First-principles data

fluorinated monoclinic HfO2(001) with 7.6 × 10¹⁴ bridging F atoms/cm², C atom (bonded to 3 H and N; one of 4 alike) of intact adsorbed SiMe2(NMe2)2, 0.95 nm⁻² coverage by HSE06 ΔSCF on r2SCAN+rVV10 geometries (remark: its lab check passed, but had no case like this; one of several forms of this termination; the surface is metastable, as it has a lower form) => C 1s core ionization energy (relative to the vacuum level of the surface with no adsorbate, calibrated using one experimental peak) 291.34 eV